Simulation summary

Within r²SCAN, a dilute solid solution of holmium in Ta5HfC5 [C2/m, monoclinic] is found to have a solution enthalpy ΔH_sol of holmium of -0.12 eV, an E_sol(Ho) at the solubility limit of 0.44 eV and a volume change per Ho solute atom of 7.8 Å³.